Calculated properties

r2SCAN+rVV10 gives a full inhibitor layer of butylamine (bound by BuNH2 → C4H10N* + ½ H2) on bare Mo(110) (1.54 nm² cell, 5.9 molecules per nm²) an average nitrogen–molybdenum distance for the bonds that attach the adsorbate to the surface of 2.19 Å, a mean Bader charge of the largest adsorbed fragment of a molecule of -0.58 e and a change in the surface-normal dipole moment per cell compared with the uninhibited surface, positive if its positive end is on the vacuum side of 1.73 e Å.